When orthorhombic Y2MoO6 [Aea2] (cell parameters taken from Bi2MoO6) is calculated with DFT-PBEsol, the mean nearest-neighbour distance is 1.988 Å and the mean bond length between the Y site and its 6 nearest neighbours is 2.335 Å.
When cubic NbRuFeIn [F-43m] ((001) plane strained biaxially by +3%) is calculated with DFT-PBEsol, the average volume per atom is 15.4 A^3/atom.